Simulation summary

triclinic Na₂ZnSnO₄ (sodium zinc tin oxide) in P1, triclinic was studied in DFT (PBEsol), where its m_e* equals 0.29 m0.
Within DFT (PBEsol), ZrW2MoN4 in P2/m (+1.6% uniaxial strain along [100]) is found to have an atomic volume of 10.4 Å³ per atom.